Simulation summary

Q: What does HSE06 hybrid DFT give for CeAg3Br7 (Cm, no. 8)?
A: The calculated Eg is 1.18 eV.

Task: estimate the r2SCAN meta-GGA result for Pd13In2 (P-1, no. 2).
Answer: calculated Eg 0.00 eV

Task: estimate the r2SCAN+rVV10 result for CsKAu2Te2 (P-3m1, no. 164).
Answer: calculated Eg 0.00 eV

Task: estimate the HSE06 hybrid DFT result for C12H12Cl3N2Sb (P-1, no. 2).
Answer: calculated Eg 3.68 eV

Task: estimate the HSE06 hybrid DFT result for C10H10ClN3O2S (Cc).
Answer: calculated Eg 4.80 eV

Q: What does HSE06 hybrid DFT give for Ba3O2Cl2 (C2/m, no. 12)?
A: The calculated Eg is 3.86 eV.

Task: estimate the HSE06 hybrid DFT result for Ca4GeS5 (I4, no. 79).
Answer: calculated Eg 2.93 eV

Task: estimate the GW (G₀W₀@r2SCAN) result for Ba3Ga3NbSi2O14 (P321).
Answer: calculated Eg 5.95 eV

Q: What does HSE06 hybrid DFT give for SrMn4S8 (R-3m, no. 166)?
A: The calculated Eg is 0.00 eV.

Q: What does HSE06 hybrid DFT give for TlSmMo2O8 (Pbcn, no. 60) (remark: 4f levels left out)?
A: The calculated Eg is 4.32 eV.

Q: What does HSE06 hybrid DFT give for BaCeAgSe3 (Cmcm, no. 63)?
A: The calculated Eg is 2.22 eV.

Q: What does GW (G₀W₀@HSE06) give for Ca3Zn2P4 (C2/m)?
A: The calculated Eg is 0.50 eV.